| formula | space group | case | theory | remark | result |
|---|---|---|---|---|---|
| BH<sub>2</sub>F adsorbed on the W(110) surface | - | - | RPBE//rev-vdW-DF2 | the same calculation in rev-vdW-DF2 missed its lab check | adsorption energy (negative if bound) -1.71 eV; formation energy (against BH3(g), HF(g) and H2(g)) -3.02 eV |
| atomic I adsorbed on hydroxylated α-Al2O3(0001), with 15.3 bridging OH per nm² | - | coverage of 0.73 nm⁻² | ωB97M-V//r2SCAN+rVV10 | not checked against measurements | adsorption energy (negative if bound) -0.63 eV; adsorption energy (against half a free I2 molecule) 0.27 eV |
| the aqueous cleavage of the Si-O bond of Si(OSiH3)(OH)2-OSiH3 (a cluster model of SiO2) by HCl | - | 3 further explicit waters, etchant at 1 mol/L, its parts already together, an alternative to the lowest path found, direct path with no adduct | PBE0-D3(BJ)/SMD//B3LYP-D4 | this method missed its lab check | Gibbs energy barrier at 25 °C (largest rise from the reactants or any minimum reached first) 96.5 kJ/mol |
| S substituting for Ti at the metastable form of the coincidence interface of C54 TiSi2(001) with N-terminated TiN(111) | - | substituting on the most open Ti site, one solute atom per 1.38 nm², matched at 7:19 surface cells, rotated by 4.2°, TiN strained by -3.1% and -3.6%, with a the shortest axis and c the longest | DFT-r2SCAN | not checked against measurements; an idealized interface, with no sites tried inside the TiN; the clean interface may be only metastable | segregation energy from a substitutional site in bulk TiSi2 (negative if bound) -1.34 eV |
| GaAs | F-43m, cubic | periodically ordered alloy containing 1 C_Ga per 8 Ga lattice sites, charge-neutral Ga<sub>7</sub>CAs<sub>8</sub> cell with F-43m symmetry, under [111] uniaxial tensile stress, remaining stresses zero | DFT-r2SCAN | run without spin, though a magnetic state lies lower at the highest stress | transverse strain (perpendicular to the load and to [1-10], at 10.6% tensile strain) -1.8 %; transverse strain (perpendicular to the load and to [1-10], at 11.2% tensile strain) -1.8 % |
| AlAs | F-43m, cubic | gallium on an aluminum site at an antiphase domain boundary lying on (110), after in-plane rigid-body translation from the ideal configuration, in the 0 charge state | DFT-r2SCAN | - | distance from Ga to its nearest atom (on the site nearest the fault plane) 2.473 Å; distance from Ga to its nearest atom (far from the fault) 2.455 Å; relaxation volume (far from the fault) -0.2 Å³ |
| free-standing (010) slab of monoclinic (P21/c) HfO<sub>2</sub> with 6 cation layers | - | 2 F in place of one O, substitution density 1 per 26 Å² on each surface | r2SCAN+rVV10 | not checked against measurements | surface stress along the cell's 5.09 Å edge (positive if tensile) 0.70 N/m; surface stress perpendicular to the cell's 5.09 Å edge (positive if tensile) 1.16 N/m; magnitude of the shear surface stress along the cell's 5.09 Å edge 1.81 N/m |
| gaseous GeMe(NH2)2 | - | name: diamido(methyl)germanium | ωB97M-V without VV10//ωB97X-D3(BJ) | - | dipole moment 1.22 D |
| first transition state in the aqueous cleavage of the Si-Ge bond of Si(GeH3)(OH)2-GeH3 (a cluster model of SiGe) by OH⁻ with N(CH3)4⁺ | - | 3 further explicit waters, etchant at 1 mol/L, its parts already together, associative path; at this point: Si-O forms | B3LYP-D4/C-PCM | - | Si-Ge distance (bond to the leaving group) 2.424 Å; magnitude of the imaginary frequency 158 cm-1; Si-O distance (forming bond) 2.453 Å; angle between the forming bond and the bond to the leaving group 176 degrees |
| splitting of GeCl<sub>3</sub>-OGeH<sub>3</sub> (GeO<sub>2</sub> model cluster) at the Ge–O bond by H<sub>2</sub>O<sub>2</sub> (its O–O bond remaining unbroken) under aqueous conditions | - | 3 additional explicit water molecules, 1 M etchant, associative mechanism | r2SCAN-D4/SMD//B3LYP-D4 | this method missed its lab check | Gibbs energy of the reactant complex relative to the separated reactants (25 °C) 29.2 kJ/mol; Gibbs energy of the first transition state relative to the separated reactants (Ge-O forms, 25 °C) 45.9 kJ/mol; Gibbs energy of the first intermediate relative to the separated reactants (adduct, 25 °C) 24.3 kJ/mol; Gibbs energy of the second transition state relative to the separated reactants (H transfer, 25 °C) 33.5 kJ/mol; Gibbs energy of the second intermediate relative to the separated reactants (adduct, 25 °C) 30.9 kJ/mol; Gibbs energy of the third transition state relative to the separated reactants (H transfer, 25 °C) 32.7 kJ/mol |
| Si<sub>2</sub>H<sub>6</sub> on H-precovered Ru(0001) at one monolayer, H in fcc hollows | - | undissociated, 0.99 molecules/nm² | vdW-DF2 | not checked against measurements | adsorption energy (negative if bound) -0.28 eV |
| Co at the Σ13 (320)[001] symmetric tilt grain boundary in fcc Cu | - | substituting for Cu, 1.45 solute atoms per nm² | PBEsol + Landauer transport | the same calculation in r2SCAN missed its lab check on pure metals' clean boundaries; the solute hardly binds there; the solute's site lies off the boundary plane; the functionals differ widely on the added resistance; what a magnetic solute adds depends strongly on the functional; may not be converged | specific resistance added to the clean boundary's 0.115 fΩ m²; specific resistance 0.231 fΩ m²; mean electron reflection probability 21.2 %; Landauer conductance per area 0.9182 ×10¹⁵ S/m² |